r²SCAN shifted to the HSE06 gap gives 2H-ZnS a refractive index at long wavelengths of 2.28, an electronic permittivity of 5.19, a refractive index at 589 nm of 2.36, a birefringence at long wavelengths of 0.017, a birefringence at 589 nm of 0.020 and a Abbe number of 20. In the lab, ZnS (phase not stated) shows a refractive index of 2.35 (at 589 nm, 293 K) and an electronic permittivity of 5. In the lab, ZnS (wurtzite, P63mc) shows a size of the birefringence of 0.004 (single crystal, at 1400 nm).

DFT (r2SCAN) predicts that LaNiRhB2C (space group I-4m2, no. 119) has an electrons per atom (filled shells, La 5d) of 1.9, a band centre from the Fermi level (filled shells, La 5d) of -3.57 eV, an electrons per atom (filled shells, La 4f) of 0.2, a band centre from the Fermi level (filled shells, La 4f) of -2.24 eV, an electrons per atom (filled shells, Ni 3d) of 8.8 and a band centre from the Fermi level (filled shells, Ni 3d) of -2.04 eV.

DFT (r2SCAN) predicts that VNiRhIr (space group Pmmm, no. 47) has a unscreened plasma energy of free electrons of 4.49 eV, a least unscreened plasma energy over polarisations of 4.17 eV, a plasmonic quality −ε1/ε2 at 633 nm of 0.15, a sunlight absorbed by an opaque piece of 30 %, a daylight through a 10 nm film of 7 % and a width of hyperbolic range of 0.00 eV.

DFT (r2SCAN) predicts that Sc3IrCu2Al3 (space group P-62m, no. 189) has a reflectance (450 nm) of 43 %, a reflectance (550 nm) of 51 %, a reflectance (633 nm) of 52 % and a reflectance (650 nm) of 50 %.

r²SCAN+rVV10 gives Cs4Bi2S5 (space group Cm, no. 8) a mean Bader basin volume (Cs) of 38.3 Å³, a mean Bader basin volume (Bi) of 34.4 Å³ and a mean Bader basin volume (S) of 38.0 Å³.

DFT (r2SCAN) predicts that MnAl2SeS3 (space group P1, no. 1) has an elastic constant (C11) of 61.6 GPa, an elastic constant (C12) of 29.1 GPa, an elastic constant (C13) of 37.3 GPa, an elastic constant (C22) of 62.1 GPa, an elastic constant (C23) of 37.1 GPa and an elastic constant (C33) of 64.5 GPa.

DFT (r2SCAN) predicts that Ba3Mg (space group Cmcm) has a volume of 52.7 Å³/atom.

DFT (r2SCAN) predicts that Pd2Au3 (space group Cmcm, no. 63) has a states at Fermi level with spin-orbit coupling of 0.29 per eV per atom.